DFT results

baddeleyite (zirconium(IV) oxide), Rh-for-Zr substitution, charge 0, spin 1/2, about C1 symmetry, nucleus: Zr with 7 O at 2.06 to 2.28 Å, 3.41 Å from the atom with the most spin by HSE06 hybrid DFT (remark: not checked against measurements) → C_Q(⁹¹Zr) -22.5 MHz, EFG asymmetry (V_xx − V_yy)/V_zz 0.73